DFT results

Within r2SCAN+rVV10, fluorinated m-HfO2(001) [7.6 bridging F nm⁻², 2.8 O nm⁻² → 2 F each] (surface unit cell of 1.05 nm²) (remark: a rebuilt layer, which a real surface needn't reach; the starting surface has a lower form) is found to have a valence band edge of the slab, referenced to the vacuum level of -9.00 eV and a CBM of the slab vs. vacuum of -4.29 eV.
Cl-modified α-quartz SiO2(0001) with Cl in place of 0.7 OH per nm², on a surface of 9.7 geminal silanols per nm² (surface unit cell of 1.44 nm²) was studied in HSE06//r2SCAN+rVV10, where its valence band edge of the slab, referenced to the vacuum level equals -9.10 eV and its CBM of the slab vs. vacuum equals -1.62 eV.
Within r2SCAN+rVV10, the clean p(2×2)-reconstructed Ge(100) surface with asymmetric (buckled) dimers after uptake of 6.3 HCl/nm² (surface unit cell of 1.28 nm²) (remark: a rebuilt layer, which a real surface needn't reach; this method missed its lab check on level shifts) is found to have a valence band edge of the slab, referenced to the vacuum level of -6.10 eV and a CBM of the slab vs. vacuum of -4.57 eV.
The etch step (*Si)(*SiH)2SiH + HBr(g) → (*SiH)2SiHBr + *SiH (HBr breaking the Si-Si back bond) on (110) surface of silicon with every outermost atom terminated by a single hydrogen atom (1.25 nm² supercell) was studied in r2SCAN+rVV10 (remark: its k-points omit Γ, so the gap may be too wide), where its slab valence band maximum (VBM) including surface states, relative to vacuum, before reaction equals -5.31 eV and its vacuum-referenced lowest unoccupied eigenvalue of the slab prior to the step equals -3.23 eV.
The etch step (*N)2(*NH)Si(OCH3) + HF(g) + H2O(g) → (*N)2SiF(OCH3)···*NH2 + H2O(g) (HF adding across the Si-N back bond (to *NH), with H2O as the proton's relay) on β-Si3N4(0001) with 6.0 NH2 and 6.0 NH per nm² (1.50 nm² cell) was studied in r2SCAN+rVV10, where its slab valence band maximum (VBM) including surface states, relative to vacuum, before reaction equals -4.30 eV, its vacuum-referenced lowest unoccupied eigenvalue of the slab prior to the step equals -0.53 eV, its highest occupied eigenvalue of the reacted slab, referenced to the vacuum level, with no gas-phase products present equals -4.34 eV and its E_LUMO − E_vac of the slab (after the step, any gaseous product desorbed) equals -0.67 eV.
Within r2SCAN+rVV10, a MoS2 monolayer with an H adatom density of 1.4 nm⁻² (surface unit cell of 1.40 nm²) is found to have a valence band edge of the slab, referenced to the vacuum level of -4.84 eV and a CBM of the slab vs. vacuum of -4.15 eV.
Within r2SCAN+rVV10, the etch step (*Si)2SiH2 + H(g) → (*Si)SiH3 + *Si• (H• breaking the Si-Si back bond; once the site has reacted with 1 H2) on dimerized Si0.5Ge0.5(100)-(2×1) with all dimer atoms singly capped by hydrogen (at a site with one Si that starts bonded to H at 1.49, H at 1.49, Si at 2.35 and Si at 2.35 Å, whose 2.35 Å bond breaks, 1.22 nm² cell) (remark: its k-points omit Γ, so the gap may be too wide; one random arrangement of the alloy) is found to have a slab valence band maximum (VBM) including surface states, relative to vacuum, before reaction of -5.07 eV and a vacuum-referenced lowest unoccupied eigenvalue of the slab prior to the step of -3.31 eV.
The etch step *Al + *NH2 + HF(g) + H2O(g) → *Al-F + H2O(g) + NH3(g) (HF turning NH2 into NH3, with H2O as the proton's relay) on slab of AlN(10-10) with one NH2 adsorbed at each top-layer Al site and one H at each top-layer N site (0.93 nm² supercell) was studied in r2SCAN+rVV10, where its slab valence band maximum (VBM) including surface states, relative to vacuum, before reaction equals -5.28 eV, its vacuum-referenced lowest unoccupied eigenvalue of the slab prior to the step equals -1.13 eV, its highest occupied eigenvalue of the reacted slab, referenced to the vacuum level, with no gas-phase products present equals -5.55 eV and its E_LUMO − E_vac of the slab (after the step, any gaseous product desorbed) equals -1.38 eV.
anatase TiO2 (001), hydroxylated with 4.7 terminal OH per nm², at a HF coverage of 3.1 per nm² (surface unit cell of 1.28 nm²) was studied in r2SCAN+rVV10, where its valence band edge of the slab, referenced to the vacuum level equals -7.68 eV and its CBM of the slab vs. vacuum equals -5.02 eV.
Within r2SCAN+rVV10, an inhibitor layer of (dimethylamino)trimethylsilane (bound by SiMe3(NMe2) + H* → SiC3H9* + C2H7N) on amorphous Si2N2O surface terminated with 1.7 NH2, 3.4 OH and 3.4 NH groups per nm² (1.18 nm² slab cell, inhibitor loading 0.8 molecules/nm²) (remark: one patch of a glass that a learned potential made; the slab has a lower form) is found to have an energy of the highest occupied electronic state of the slab with respect to the vacuum level of -5.29 eV and a LUMO energy of the slab relative to the vacuum level of -0.87 eV.